{"compound": "W8Se11S14", "space_group": "P-3", "method": "r2SCAN+rVV10", "calculated band gap [eV]": 1.09}
{"compound": "Sr2LuNbO6", "space_group": "P2_1/c", "method": "G0W0 with spin-orbit coupling", "calculated band gap [eV]": 5.10}